Crystal; Space group; Case; Functional; Remark; Result
α-cristobalite SiO₂(101) slab with single (Q3) silanols at a coverage of 4.9 nm⁻²; -; "C atom (in CH4InO; bonded to 3 H and In) of the adsorbed product of the step O-InMe2* + H2O → O-InMe(OH)* + CH4 (earlier: InMe3 binds at O-H and loses Me as CH4), coverage 0.61 per nm²"; HSE06 ΔSCF on r2SCAN+rVV10 geometries; "not checked against measurements; the product may have lower forms"; ΔEB(C 1s) relative to gas-phase TMIn (C bound to 3 H and In) 0.84 eV
bare Ru(0001); -; "C atom (in C2H5; bonded to 3 H and C; one of 2 alike) of reacted GaEt3 (split into C2H5Ga (on Ru) and 2 × C2H5 (on Ru)), coverage 0.99 per nm²"; PBEsol ΔSCF on r2SCAN+rVV10 geometries; "not checked against measurements; other products may be lower"; C 1s binding energy shift relative to C bonded to 3 H and C in gas-phase triethylgallium, after adding the work function of the adsorbate-free surface -0.54 eV
monoclinic HfO2; P21/c; C on O's site next to a vacancy of O, charge 0, on the O site with 3 Hf at 2.04 to 2.14 Å and the O site with 4 Hf at 2.14 to 2.25 Å, atom: C with 4 Hf at 2.08 to 2.24 Å and 1 O at 2.69 Å, part of the defect; HSE06 ΔSCF on r2SCAN geometries; such values missed their lab check; C 1s binding energy minus that of interstitial carbon in charge state +4 -11.54 eV